amorphous HfO2 with 6.7 OH per nm², HfCl4 adsorbed on a full inhibitor layer of butyltrihydroxysilane (bound by Si(nBu)(OH)3 + OH* → SiC4H11O3* + H2O; 4.2 per nm²), 1.19 nm² cell / transition-state theory on ωB97M-V//r2SCAN+rVV10 (remark: not checked against measurements; one patch of a glass that a learned potential made; the reference layer relaxed to a lower form; with estimated vibrations) / Arrhenius E$_{des}$ for intact molecular desorption at 250 °C 0.55 eV / log10 of the rate coefficient for molecular desorption in s⁻¹ at 150 °C 9.8 / log10 of the rate coefficient for molecular desorption in s⁻¹ at 250 °C 11.1 / log10 of the rate coefficient for molecular desorption in s⁻¹ at 350 °C 12.0